r2SCAN molecular dynamics run on Si2N2O, oxygen recoil atom, sinoite, lattice axes ordered c < b < a, site with 2 bonds to Si, 200-atom cell, 0 K, primary knock-on directed roughly 3° off one of its bonds, towards the atom at its other end, 3° from the nearest bond direction, 84° from the c axis, line passing 0.1 Å from the Si atom 1.6 Å ahead, single MD trajectory, recoil energy 51.4 eV (remark: the pseudopotentials are a few % off in the closest collision) finished: distance of the struck atom from its site (at 27.65 fs) = 1.10 Å, distance of the struck atom from its site (at 42.01 fs) = 1.89 Å, distance of the struck atom from its site (at 63.47 fs) = 2.83 Å, distance of the struck atom from its site (at 92.6 fs) = 3.46 Å, distance of the struck atom from its site (at 140.19 fs) = 4.22 Å, distance of the struck atom from its site (at 210.32 fs) = 4.13 Å
rev-vdW-DF2 run on the reaction Ir(CH2CHCHCH2)(Cp)* → Ir(CH2CHCHCH2)* + (Cp)* on Ir(111) precovered with 7.4 O per nm², 1.61 nm² cell (remark: this method missed its lab check on clean surfaces' barriers; DFT didn't follow the whole path; the clean surface's value is doubtful; it binds differently on the clean surface) finished: energy of the transition state less that on the clean surface, both relative to the gas = 0.43 eV
rev-vdW-DF2//r2SCAN+rVV10 run on EtOH adsorbed on bare monoclinic ZrO2(001), molecular adsorption, coverage 0.93 nm⁻² (remark: the surface is metastable, as it has a lower form; at best metastable, as a reacted form is lower in r2SCAN+rVV10) finished: adsorption energy (negative if bound) = -1.57 eV
r2SCAN+rVV10 run on HBr/hydroxylated MgO(111) with 13.1 bridging OH nm⁻², molecular adsorption, coverage 1.09 nm⁻² (remark: not checked against measurements; at best metastable, as a reacted form is lower in r2SCAN+rVV10) finished: adsorption energy (negative if bound) = -0.20 eV